Simulation summary

When ScTe2 (Immm) is calculated with r2SCAN+rVV10, the ΔH_f is -1.1 eV/atom. When cubic La₃LuCu₂₈O₄₈ (Fm-3, No. 202) is calculated with r2SCAN+U, the ΔH_f is -1.0 eV/atom. When monoclinic Ca₇InV₈O₁₆ (C2, No. 5) is calculated with hybrid DFT (HSE06), the ΔH_f is -2.6 eV/atom. When Sr4Hf3O10 (I4/mmm) is calculated with DFT (r2SCAN), the ΔH_f is -3.5 eV/atom. When hexagonal CsPtGe (P6₃/mmc, No. 194) is calculated with DFT (r2SCAN), the ΔH_f is -0.3 eV/atom. We ran DFT (r2SCAN) on cubic Zn₃Ga (Pm-3m, No. 221) and found that its ΔH_f is 0.1 eV/atom. When orthorhombic CrCl₂F (Immm, No. 71) is calculated with r2SCAN+U+rVV10, the ΔH_f is -1.9 eV/atom. When Rh2Cu (P-3m1) is calculated with r2SCAN+D4, the ΔH_f is 0.1 eV/atom. We ran DFT (r2SCAN) on monoclinic yttrium disulfide (P2₁/c, No. 14) and found that its ΔH_f is -2.0 eV/atom. We ran DFT (r2SCAN) on V₂SnC MAX phase (P6₃/mmc, No. 194) and found that its ΔH_f is -0.4 eV/atom. We ran DFT (r2SCAN) on hexagonal Rh₃Sn (P6₃/mmc, No. 194) and found that its ΔH_f is -0.3 eV/atom. We ran r2SCAN+rVV10 on RuGa3 (P42/mnm) and found that its ΔH_f is -0.4 eV/atom. When orthorhombic RbAg₃Ge₂ (Pmmn, No. 59) is calculated with DFT (r2SCAN), the ΔH_f is 0.1 eV/atom. We ran r2SCAN+rVV10 on CaCu4Al8 (I4/mmm) and found that its ΔH_f is -0.3 eV/atom. When Ti3Se4 (C2/m) is calculated with DFT (r2SCAN), the ΔH_f is -1.4 eV/atom. When monoclinic Li₂CrO₃ (C2/c, No. 15) is calculated with r2SCAN+U, the ΔH_f is -2.2 eV/atom.